compound & space group & case & functional & remark & result \\
\hline
In2SSeTe & Cm & sheet, 3 layers & TASK & - & N(E) within ~0.2 eV of E$_F$ 0.053 states/eV per atom \\
9R Cu & - & (0001) face, 12.4 Å film & rev-vdW-DF2 & - & N(E) within ~0.2 eV of E$_F$ 0.336 states/eV per atom \\
Y$_8$FeGa$_2$ & C2/m & (110) face, 4.8 Å film & DFT (PBEsol) & - & N(E) within ~0.2 eV of E$_F$ 1.058 states/eV per atom \\
Y$_3$PTe$_2$ & P-3m1 & (10-10) face, 7.1 Å film & DFT (r2SCAN) & - & N(E) within ~0.2 eV of E$_F$ 0.666 states/eV per atom \\
In3B2PAs4 & Imm2 & - & DFT (r2SCAN) & - & N(E) within ~0.2 eV of E$_F$ 0.029 states/eV per atom \\
TiMoN & P4/nmm & - & DFT (PBEsol) & - & N(E) within ~0.2 eV of E$_F$ 0.609 states/eV per atom; Voigt–Reuss–Hill shear modulus 125.8 GPa; Hill-averaged Young's modulus 325.5 GPa; stiffness matrix element C11 437.1 GPa; stiffness matrix element C12 116.7 GPa; stiffness matrix element C13 201.0 GPa \\
CV$_2$ & - & film with its surfaces parallel to the (110) planes, about 7 Å thick, with Cr for the outermost V & DFT (r2SCAN) & doubtful & N(E) within ~0.2 eV of E$_F$ 0.813 states/eV per atom; spin polarization around the Fermi energy 9.87 %; max. atomic spin moment m$_s$ 2.392 Bohr magnetons \\
TiPdGe & P6$_3$mc & (10-10) face, 10.9 Å film & v2-sregTM & - & N(E) within ~0.2 eV of E$_F$ 0.760 states/eV per atom \\
Ti2RuB2 & P4/mbm & (100) surface, 11.6 Å film & mBEEF & - & N(E) within ~0.2 eV of E$_F$ 0.562 states/eV per atom \\
Zr3S & Cmcm & - & hybrid DFT (HSE06) & - & N(E) within ~0.2 eV of E$_F$ 0.380 states/eV per atom \\
La$_3$Pd$_2$Sn$_4$ & C2/m & - & r²SCAN+SOC & - & N(E) within ~0.2 eV of E$_F$ 0.502 states/eV per atom \\
CaAu$_3$Zn$_3$ & P6$_3$/m & (0001) face, 10.5 Å film & hybrid DFT (HSE06) & doubtful & N(E) within ~0.2 eV of E$_F$ 0.258 states/eV per atom \\
IrSi & P21/c & - & r²SCAN+rVV10 & - & N(E) within ~0.2 eV of E$_F$ 0.090 states/eV per atom \\
NbPt3Al2 & P4/mmm & (101) surface, 13.7 Å film & OFR2 & - & N(E) within ~0.2 eV of E$_F$ 0.544 states/eV per atom \\
Sc$_6$MnAs$_2$ & P-62m & (10-10) face, 6.2 Å film & r²SCAN+rVV10 & - & N(E) within ~0.2 eV of E$_F$ 1.144 states/eV per atom \\
Hf$_2$S$_3$ & R-3 & (11-20) face, 12.1 Å film & hybrid DFT (HSE06) & - & N(E) within ~0.2 eV of E$_F$ 0.228 states/eV per atom \\
TaPd$_3$ & Pmmn & (100) face, 6.8 Å film & hybrid DFT (HSE06) & - & N(E) within ~0.2 eV of E$_F$ 0.309 states/eV per atom \\
TiPdSi & P-62m & - & MS-B86bl & - & N(E) within ~0.2 eV of E$_F$ 0.524 states/eV per atom \\
GaAl$_3$N$_3$Sb & P3m1 & - & rVV10 & - & N(E) within ~0.2 eV of E$_F$ 0.138 states/eV per atom \\
Sc$_8$Te & P-62m & - & DFT (r2SCAN) & - & N(E) within ~0.2 eV of E$_F$ 0.983 states/eV per atom \\
Y$_6$CuSe$_3$S$_2$ & C2/m & (010) face, 17.8 Å film & HISS & - & N(E) within ~0.2 eV of E$_F$ 0.242 states/eV per atom \\
Au$_6$Ag$_2$Ge & Cmmm & (010) face, 14.1 Å film & DFT-LDA & - & N(E) within ~0.2 eV of E$_F$ 0.354 states/eV per atom \\
Ca2AuGe2 & C2/m & - & DFT (r2SCAN) & - & N(E) within ~0.2 eV of E$_F$ 0.286 states/eV per atom \\
Ti2TaIr & P4/mmm & - & DFT-LDA & - & N(E) within ~0.2 eV of E$_F$ 0.923 states/eV per atom; average electron speed at the Fermi level 3.515 10⁵ m/s \\
Rh$_2$In$_2$Sn & P4/mbm & (100) face, 3.5 Å film & r²SCAN+SOC & - & N(E) within ~0.2 eV of E$_F$ 0.714 states/eV per atom \\
CaNiPN & P4/nmm & (100) face, 5.4 Å film & r²SCAN+rVV10 & - & N(E) within ~0.2 eV of E$_F$ 0.329 states/eV per atom \\
In$_5$Ge & - & film with its surfaces parallel to the (010) planes, about 8 Å thick & DFT (PBEsol) & - & N(E) within ~0.2 eV of E$_F$ 0.474 states/eV per atom \\
Ni$_2$CuSb & Fm-3m & (110) face, 10.4 Å film & MS-B86bl & - & N(E) within ~0.2 eV of E$_F$ 0.604 states/eV per atom \\
Ca5Pb3 & P63/mcm & (10-11) surface, 13.0 Å film & vdW-DF3-opt2 & - & N(E) within ~0.2 eV of E$_F$ 0.466 states/eV per atom \\
MgZrRh & P4/nmm & (100) face, 13.0 Å film & DFT-LDA & - & N(E) within ~0.2 eV of E$_F$ 0.659 states/eV per atom \\
V$_3$Mn$_2$Co & P4/mmm & (110) face, 4.0 Å film & optPBE-vdW & - & N(E) within ~0.2 eV of E$_F$ 1.049 states/eV per atom; max. atomic spin moment m$_s$ 0.000 Bohr magnetons \\
CrCo$_2$ & Cmcm & - & hybrid DFT (HSE06) & - & N(E) within ~0.2 eV of E$_F$ 0.635 states/eV per atom \\